Within transition-state theory on r2SCAN+rVV10, the reaction O-B(OEt)2* + H2O → O-B(OH)(OEt)* + EtOH (co-reactant's ligand exchange; following O-H* + B(OEt)3 → O-B(OEt)2* + EtOH; the grafted B is bonded to one O of the surface) on α-cristobalite SiO2(101) with 4.9 single silanols per nm² (1.63 nm² cell) (remark: this method missed its lab check on barriers; the products lie above the transition state) is found to have a log10 of the rate constant of crossing the barrier in s⁻¹ (from the adsorbed state, 300 °C) of 6.7 and a log10 of the rate constant of crossing the barrier in s⁻¹ (from the adsorbed state, 400 °C) of 7.5.